DFT results

Compound; Space group; Case; Method; Remark; Result; measured
orthorhombic Pd5Ag3; No. 65; +1.6% [010] uniaxial strain, lateral dimensions fixed; DFT-PBEsol; -; "density of states within about 0.2 eV of the Fermi energy 0.836 states/eV per atom; total energy per atom referenced to zero strain 2.417 meV atom⁻¹; applied uniaxial stress (σ > 0 for tension) 3.174 GPa"; -
T′-La2CuO4; I4/mmm; -2.25% biaxial strain in the (100) plane, other dimensions held; r²SCAN+SOC; doubtful: the cell isn't fully relaxed; "density of states within about 0.2 eV of the Fermi energy 0.106 states/eV per atom; total energy per atom referenced to zero strain 15.15 meV atom⁻¹; avg. in-plane stress (+ = tension) -7.932 GPa"; -
hexagonal LaZnSi; No. 187; -; revTPSS; -; "density of states within about 0.2 eV of the Fermi energy 0.854 states/eV per atom; average electron speed at the Fermi level 2.995 10⁵ m/s"; -
cubic ScCuCoGa; No. 216; -; DFT-PBEsol; -; "density of states within about 0.2 eV of the Fermi energy 0.737 states/eV per atom; average electron speed at the Fermi level 3.767 10⁵ m/s; isotropic shear modulus μ (Hill approximation) 48.21 GPa; VRH-averaged elastic modulus E 129.8 GPa; second-order elastic constant C11 178.2 GPa; second-order elastic constant C12 121.5 GPa"; -
Pb2TiNbO6; P4/mmm; -; SCAN+rVV10; -; density of states within about 0.2 eV of the Fermi energy 0.251 states/eV per atom; -
tetragonal SrRu2GeAs; No. 107; (001) plane strained biaxially by +1%; DFT-r2SCAN; -; "density of states within about 0.2 eV of the Fermi energy 0.475 states/eV per atom; total energy per atom referenced to zero strain 2.695 meV atom⁻¹; avg. in-plane stress (+ = tension) 2.236 GPa"; -
Au2Cu3; I4/mmm; at 6 GPa; DFT-r2SCAN; -; density of states within about 0.2 eV of the Fermi energy 0.271 states/eV per atom; -
Zr3S4Te2; P3m1; -2% biaxial strain in the (0001) plane; HSE06+D3(BJ); -; "density of states within about 0.2 eV of the Fermi energy 0.199 states/eV per atom; total energy per atom referenced to zero strain 8.746 meV atom⁻¹; avg. in-plane stress (+ = tension) -3.031 GPa"; -
GePb5C2; Pmm2; -; DFT-PBEsol; doubtful; density of states within about 0.2 eV of the Fermi energy 0.330 states/eV per atom; -
orthorhombic Al5Sn; No. 65; -; WC; -; density of states within about 0.2 eV of the Fermi energy 0.408 states/eV per atom; -
ZrCuAl2; P4/mmm; -; revTPSS; -; "density of states within about 0.2 eV of the Fermi energy 0.387 states/eV per atom; average electron speed at the Fermi level 5.537 10⁵ m/s"; -
tetragonal TiPtZn; No. 99; -; AM05; -; density of states within about 0.2 eV of the Fermi energy 0.828 states/eV per atom; -
full-Heusler MnFe2Si; -; shear strain of +1.2% between the [110] and [001] directions; v2-sregTM; -; "density of states within about 0.2 eV of the Fermi energy 0.977 states/eV per atom; average electron speed at the Fermi level 1.327 10⁵ m/s; spin polarization near E_F 99.06 %; largest on-site spin moment 2.414 μB"; -
rhombohedral PtNiGe2Si2; No. 166; uniaxially strained by +2.4% along [0001]; r²SCAN+SOC; -; density of states within about 0.2 eV of the Fermi energy 0.325 states/eV per atom; -
tetragonal MgAlIn2; No. 119; -; DFT (LDA); -; "density of states within about 0.2 eV of the Fermi energy 0.393 states/eV per atom; average electron speed at the Fermi level 12.63 10⁵ m/s"; -
TiNi2; Fd-3m; -1.6% uniaxial strain along [001]; DFT-PBEsol; -; "density of states within about 0.2 eV of the Fermi energy 1.317 states/eV per atom; total energy per atom referenced to zero strain 2.115 meV atom⁻¹; applied uniaxial stress (σ > 0 for tension) -3.515 GPa"; -
tetragonal Mg3Sc4Rh; No. 123; -; DFT (LDA); -; "density of states within about 0.2 eV of the Fermi energy 1.033 states/eV per atom; largest on-site spin moment 0.000 μB"; -
Ir2Zn3; P-3m1; -; vdW-DF-C09; doubtful; density of states within about 0.2 eV of the Fermi energy 0.528 states/eV per atom; -
Zr3NiAuCuAl3; P-6; -; WC; -; density of states within about 0.2 eV of the Fermi energy 0.483 states/eV per atom; -
tetragonal HfNi2Si2; No. 139; uniaxially strained by +1% along [001]; DFT-r2SCAN; -; "density of states within about 0.2 eV of the Fermi energy 0.518 states/eV per atom; direction-averaged Drude plasma frequency 5.426 eV; ω_p (basal plane) 4.679 eV; ω_p ∥ c 6.674 eV; ρ × λ (directional average) 9.809 10⁻¹⁶ Ω m²; in-plane ρ_0 × λ (⊥ c) 12.06 10⁻¹⁶ Ω m²"; -
tetragonal Ti3ReNi2; No. 123; -; OFR2; -; density of states within about 0.2 eV of the Fermi energy 1.051 states/eV per atom; -
orthorhombic PtIrGe2; No. 26; -; DFT (LDA); -; density of states within about 0.2 eV of the Fermi energy 0.154 states/eV per atom; -
tetragonal Pt4Zn; No. 87; -; DFT-r2SCAN; -; density of states within about 0.2 eV of the Fermi energy 0.969 states/eV per atom; -
rhombohedral Nb3VC2N2; No. 166; -; DFT-PBEsol; -; "density of states within about 0.2 eV of the Fermi energy 0.542 states/eV per atom; isotropic shear modulus μ (Hill approximation) 185.7 GPa; VRH-averaged elastic modulus E 467.6 GPa; second-order elastic constant C11 562.2 GPa; second-order elastic constant C12 188.2 GPa; second-order elastic constant C13 224.6 GPa"; -
rhombohedral La2Rh3Ge; No. 166; same cell size and shape as Y2Rh3Ge; DFT-HSE06; -; density of states within about 0.2 eV of the Fermi energy 0.407 states/eV per atom; -
tetragonal IrPd; No. 123; -; vdW-DF; -; "density of states within about 0.2 eV of the Fermi energy 1.370 states/eV per atom; average electron speed at the Fermi level 3.748 10⁵ m/s; isotropic shear modulus μ (Hill approximation) 89.51 GPa; VRH-averaged elastic modulus E 236.0 GPa; second-order elastic constant C11 366.4 GPa; second-order elastic constant C12 130.5 GPa"; -
tetragonal SrCa2Cu; No. 99; same cell size and shape as SrCa2Au; TM; -; "density of states within about 0.2 eV of the Fermi energy 1.006 states/eV per atom; average electron speed at the Fermi level 3.292 10⁵ m/s"; -
Cu3Au-type MnNi3; -; (001) plane strained biaxially by +0.8%; DFT-PBEsol; -; "density of states within about 0.2 eV of the Fermi energy 1.130 states/eV per atom; average electron speed at the Fermi level 2.398 10⁵ m/s; spin polarization near E_F 13.32 %; largest on-site spin moment 3.071 μB; total energy per atom referenced to zero strain 1.098 meV atom⁻¹; avg. in-plane stress (+ = tension) 2.058 GPa"; unstrained MnNi3 (Pm-3m): ordered moment 3.18 μB (for Mn, ordered alloy, average Mn moment)
VWRhPt; Pmmm; +1.5% shear strain between [100] and [001]; DFT-HSE06; -; "density of states within about 0.2 eV of the Fermi energy 0.387 states/eV per atom; average electron speed at the Fermi level 7.352 10⁵ m/s; total energy per atom referenced to zero strain 1.843 meV atom⁻¹; shearing stress 2.774 GPa"; -
CsCl-type RhGa; -; -; DFT (LDA); -; "density of states within about 0.2 eV of the Fermi energy 0.424 states/eV per atom; average electron speed at the Fermi level 4.686 10⁵ m/s; direction-averaged Drude plasma frequency 5.279 eV; ρ × λ (directional average) 13.81 10⁻¹⁶ Ω m²"; -
tetragonal Pt2AuHg3; No. 123; under 3 GPa; DFT-HSE06; -; density of states within about 0.2 eV of the Fermi energy 0.234 states/eV per atom; -
fluorite-type PtSn2; Fm-3m; +2% biaxial strain in the (111) plane; r²SCAN+SOC; -; "density of states within about 0.2 eV of the Fermi energy 0.338 states/eV per atom; average electron speed at the Fermi level 8.219 10⁵ m/s; total energy per atom referenced to zero strain 7.294 meV atom⁻¹; avg. in-plane stress (+ = tension) 2.534 GPa"; -